Cl-terminated α-cristobalite SiO2(101) (4.9 Cl/nm²), reaction MoOCl4 → MoOCl4(Cl)* (in which the surface's Si-Cl bond parts, with what it took from the surface in brackets), 1.63 nm² cell; ωB97M-V//r2SCAN+rVV10 (remark: not checked against measurements); reaction energy from the separated reactants to the adsorbed products 0.26 eV
W(110), with half a layer of O in threefold hollows (2×1), reaction MoOCl4 → MoOCl3* + Cl*, 1.13 nm² cell, gas at 10 Pa; transition-state theory on rev-vdW-DF2//r2SCAN+rVV10 (remark: this method missed its lab check on sticking probabilities; a structure isn't fully relaxed; with estimated vibrations); log10 of the backward rate constant (s⁻¹) at 250 °C 3.1; log10 of the reaction probability at 250 °C 0.0
(-111) facet of monoclinic HfO2 bearing 2.3 terminal and 2.3 bridging hydroxyl (OH) groups per square nanometer, reaction Hf(NEtMe)4 → Hf(NEtMe)3* + NEtMe* (with further changes of bonds; Hf(NEtMe)4 = tetrakis(ethylmethylamido)hafnium), 1.31 nm² cell, gas at 10 Pa; transition-state theory on rev-vdW-DF2//r2SCAN+rVV10 (remark: this method missed its lab check on sticking probabilities; crowded by its periodic images; with estimated vibrations); log10(k/s⁻¹) from the adsorbed state at 250 °C 6.1
clean Ru(0001), reaction C8H18O3P* + H2O → OctPO3H2 + OH* at a full inhibitor layer of octylphosphonic acid (bound by OctPO3H2 → PC8H18O3* + ½ H2; 5.7 per nm²), 1.57 nm² cell; optB88-vdW//r2SCAN+rVV10 (remark: r2SCAN+rVV10 missed its lab check on layers' densities and losses; a higher saddle may lie on the way; includes a rearrangement of the surface; other bonds change too); activation energy Ea referenced to the adsorbed state 3.28 eV